compound	symmetry	case	method	remark	result
Ce-substituted Pca2₁ ZrO2, 3.12% of cation sites	-	stress-free, one Zr31CeO64 SQS, homogeneous ferroelectric reversal, oxygen shifting across the cation planes via the Pbcm phase	r2SCAN+rVV10	-	mean displacement of the anion sublattice relative to the cation sublattice 0.707 Å; path-averaged effective charge of an anion -2.03 e
amorphous InGaZnO4 surface at a coverage of 6.9 OH per nm²	-	O atom (in ClMoO2; bonded to Mo; accepting an H bond from O; one of 2 alike) of the adsorbed product of the step O-H* + MoO2Cl2 → O-MoO2Cl* + HCl, adsorbed at an areal density of 0.86/nm²	r2SCAN ΔSCF on r2SCAN+rVV10 geometries	its lab check passed, but had no case like this; one small patch, and a learned potential made the glass; the surface is metastable, as it has a lower form; the product may have lower forms	O 1s initial-state shift vs. the substrate line 1.27 eV
trigonal YOF	-	magnesium incorporated on the yttrium sublattice	HSE06	the host's gap may be too narrow; not checked against measurements	(1+/1-) charge transition level above the VBM 1.71 eV; (1+/1-) charge transition level below the CBM 4.91 eV
amorphous Ga2O3	-	O atom (bonded to 3 Ga; 2.89 Å from the defect) at an O vacancy (charge 0; the missing O was bonded to 3 Ga; nearest metals Ga at 1.5 Å, Ga at 1.6 Å, Ga at 2.5 Å, Ga at 3.3 Å and Ga at 3.3 Å)	r2SCAN	not checked against measurements; a learned potential made the glass; with the core hole its sign may differ	O 1s binding energy shift in the initial-state approximation, relative to the O mean in the pristine film 0.07 eV; initial-state chemical shift of the O 1s XPS binding energy from the same atom's defect-free value 0.06 eV
process 2 WSF4(cr) → W2F8S2(g)	-	chain structure, space group Pca21, 8 formula units per primitive cell	rev-vdW-DF2	this method missed its lab check on differences between like compounds; this functional's sublimation energies depend on the pseudopotentials	energy of sublimation in the static-lattice approximation 92.2 kJ/mol; molar sublimation enthalpy Δ_subH_m(298 K) 87.7 kJ/mol
α-Al2O3	R-3c	carbon incorporated on the oxygen sublattice adjacent to gallium incorporated on the aluminum sublattice, charge state -2	r2SCAN	-	Bader charge on a single O atom at 2.7 Å from the defect centre -1.69 e; Bader charge on a single O atom at 3.0 Å from the defect centre -1.59 e; Bader charge on a single O atom at 3.1 Å from the defect centre -1.66 e; Bader charge on a single O atom at 3.2 Å from the defect centre -1.61 e; Bader charge on a single Al atom at 3.3 Å from the defect centre 2.50 e; Bader charge on a single O atom at 3.6 Å from the defect centre -1.59 e
(101) surface of α-cristobalite SiO2 with a single-silanol density of 4.9 nm⁻²	-	surface O atom (bonded to Si, and to Hf of the adsorbate; 0.3 Å below the adsorbate-free surface's top heavy atom) beside the adsorbed product of the step Hf-O-H* + SiH(NMe2)3 → Hf-O-SiH(NMe2)2* + HNMe2 (earlier: HfCl4 binds at O-H and loses Cl as HCl, then H2O replaces the grafted group's Cl with OH, releasing HCl (three times)), adsorbed at an areal density of 0.61/nm²	PBEsol ΔSCF on r2SCAN+rVV10 geometries	its lab check passed, but had no case like this; the product may have lower forms	O 1s XPS peak position on a binding-energy scale zeroed at the adsorbate-free surface's vacuum level and calibrated with one measured line 536.89 eV; O 1s BE shift from the substrate signal -1.05 eV
bcc Fe	Im-3m	V_Fe migration, path: a nearest-neighbour hop	RPBE	this method missed its lab check	migration volume (positive if pressure raises the barrier) 1.3 Å3; dE_m/dε for in-plane biaxial strain, (110) plane (ε > 0 in tension, min. over orientations) -50 meV/%; strain derivative of the migration barrier for biaxial strain in the (110) plane (tensile positive), maximum over orientations 18 meV/%; slope of the hopping barrier versus tensile strain for uniaxial loading along [100] -4 meV/%
clean GaN(000-1)-(2×2) with Ga adatoms	-	reaction In(CH3)3(g) → In(CH3)2* + CH3* (dissociative adsorption; In(CH3)2 goes to the N rest atom and CH3 to the Ga adatom) at an adatom and the nearest rest atom (bare Ga and bare N), 1.05 nm² surface cell	ωB97M-V//r2SCAN+rVV10	not checked against measurements	E_ads before reaction (negative = bound) -2.75 eV; reaction energy from separated reactants to product -3.99 eV
gas-phase dissociation In(OH2)⁻ (in loosely held pieces) → In⁻ + H2O	-	-	ωB97M-V//ωB97X-D3(BJ)	not checked against measurements; an atom's spin-orbit lowering may be too small	dissociation energy at 0 K 0.32 eV
wurtzite ZnO	P63mc	Si on Zn's site next to a vacancy of Zn, in its lowest form at each charge	HSE06	not checked against measurements	lowest principal elastic dipole moment at charge +2 and EF = Ev (positive sign: defect expands the lattice) 2.0 eV; intermediate principal value of the force dipole tensor (elastic dipole, positive for dilation of the crystal) in the +2 charge state, EF at the valence band top 3.8 eV; largest principal value of the elastic dipole tensor in charge state +2 with the Fermi level at the VBM (positive for lattice expansion) 5.7 eV
reaction Mo(CH3C(CH2)(CH3)N)* → Mo* + CH3C(CH2)(CH3)N* on Si-terminated tetragonal MoSi2(112)	-	-	harmonic transition-state theory on optB88-vdW//rev-vdW-DF2	the same calculation in rev-vdW-DF2 missed its lab check on barriers; the surface itself rearranges; no saddle, and the path may rise further	log10 of the reverse rate coefficient in s⁻¹ per surface site at 300 °C, for unit coverages of the reacting species 4.9